DFT results

Task: estimate the rev-vdW-DF2 result for the band of the C-C stretch of CH3 bonded to C (mixed with the C-C stretch of CH2 bonded to C and Si; one mode per cell) at the reacting site after the step O-H* + Si(nPr)(OMe)3 → O-Si(nPr)(OMe)2* + MeOH on amorphous SiO2 with 4.1 OH per nm² (1.5 nm² cell) (remark: not checked against measurements; one small patch, and a learned potential made the glass; the product may have lower forms).
Answer: I_IR per cell (E ⊥ surface) 0.2 km/mol

Task: estimate the r²SCAN+rVV10 result for the band of the antisymmetric Si-Cl stretch of Cl bonded to Si (2 modes per cell) at the reacting site after the step SiHCl3(g) → SiCl3* + H* (at the two atoms of one dimer (bare Ge and bare Ge)) on clean 2×1-reconstructed Si(001) surface (2.4 nm² cell) (remark: not checked against measurements; the product may have lower forms).
Answer: I_IR per cell (E ⊥ surface) 28 km/mol